Simulation summary

| formula | case | method | remark | closest bonding distance of adsorbate B to surface Ti [Å] |
|---|---|---|---|---|
| B2H6 on the clean Ti-terminated TiN(111) surface | coverage 1.08 per nm², reacted: split into 2 × BH2 (on Ti) and 2 × H (on Ti), 4 B-H bonds opened | vdW-DF2 | may include a change of the slab's magnetic state | 2.11 |